First-principles data

- monoclinic hafnium dioxide (space group P2₁/c, no. 14), defect pair of a Ba-on-Hf substitution and a W-on-Hf substitution, charge +1, spin 1/2, about C1 symmetry, nucleus: Hf with 8 O at 2.02 to 2.88 Å, 2.17 Å from the atom with the most spin: DFT-HSE06 (remark: a lower, rearranged state exists) net spin on the atom (in its Voronoi cell) -0.007 electrons, net p spin on the atom (in its PAW sphere) -0.001 electrons, net d spin on the atom (in its PAW sphere) -0.006 electrons
- 4H-carborundum, Os-on-Si substitution, 4H polytype, charge +1, spin 1/2, on the quasi-cubic site of Si, about Cs symmetry, nucleus: Si with 4 C at 1.87 to 1.91 Å, 3.11 Å from the atom with the most spin, mean of 4 alike: DD-PBE0 on HSE06 geometries net spin on the atom (in its Voronoi cell) 0.018 electrons